Calculated properties

TiAl (101) on top of PtSi (111) / r²SCAN+rVV10 (remark: this method failed its lab check) / interface separation energy: 3.21 J m⁻² / W_adh (upper limit 2 × metal surface energy): 3.21 J m⁻² / angle of contact: 55 deg
fcc Cu (111)/cubic GaP (111)B junction / r²SCAN+rVV10 / shortest interatomic distance across the interface: 2.29 Å / interface dipole: -0.78 eV
trigonal CaMg2As2 (10-11)/SiO2 (100) (P41212) interface / r²SCAN+rVV10 with HSE06 band edges / valence band lineup (CaMg2As2 measured from SiO2): 4.26 eV / conduction band lineup (CaMg2As2 measured from SiO2): -1.45 eV
monoclinic La2Si2O7 (011)/M'-GdTaO4 (001) junction / r²SCAN+rVV10 / work of separation per unit area: 1.08 J m⁻² / shortest interatomic distance across the interface: 2.20 Å / interface dipole: -1.98 eV
carbon replacing silicon at the interface between WSi2(110) and Si(111), areal density 1.95 × 10¹⁴ cm⁻² / r2SCAN meta-GGA (remark: the contact is strongly strained; a lone dopant may differ; an idealized interface; this method failed its lab check) / energy at the Si site in bulk WSi2 relative to the main interface site: 3.08 eV
GaSe on MoSSe / HSE06 with r²SCAN's spin-orbit shift / calculated energy gap of MoSSe: 1.938 eV / calculated energy gap of GaSe: 2.983 eV
crystalline Ir3Zn on an a-HfO2 substrate, with 4.5 O/nm² at the interface / r2SCAN meta-GGA (remark: a learned potential made the glass) / vacuum work function of the separated metal slab: 5.805 eV / ideal work of separation with unrelaxed surfaces: 2.006 J m⁻²
largely disordered PtY on an a-ZrO2 substrate / r2SCAN meta-GGA (remark: a learned potential made the glass; this method failed its lab check) / gate electrode EWF: 3.467 eV
tetragonal CuInS2 (101)/tetragonal ZnSnP2 (101) interface, lattice match 2 / HSE06 hybrid DFT (remark: this method missed its lab check) / valence band lineup (CuInS2 measured from ZnSnP2): -0.25 eV / conduction band lineup (CuInS2 measured from ZnSnP2): -0.78 eV
In0.875Al0.125As0.3125P0.6875/In0.6875Ga0.3125As0.5P0.5 on InP(001) / HSE06 with spin–orbit coupling / conduction band lineup (In0.6875Ga0.3125As0.5P0.5 measured from In0.875Al0.125As0.3125P0.6875): -0.187 eV / valence band lineup (In0.875Al0.125As0.3125P0.6875 measured from In0.6875Ga0.3125As0.5P0.5): -0.155 eV / calculated energy gap of In0.875Al0.125As0.3125P0.6875: 1.287 eV / calculated energy gap of In0.6875Ga0.3125As0.5P0.5: 0.945 eV
P4/mmm NbRu(101) on R-3m KLaO2(10-14) / r²SCAN+rVV10 with HSE06 band edges (remark: this method failed a lab check: a barrier's change between two metals on one substrate) / n-SBH: 1.50 eV / p-SBH: 3.63 eV
Pb3Fe on an a-HfO2 substrate / r²SCAN with HSE06 band edges (remark: a learned potential made the glass; doubtful) / p-SBH: 3.678 eV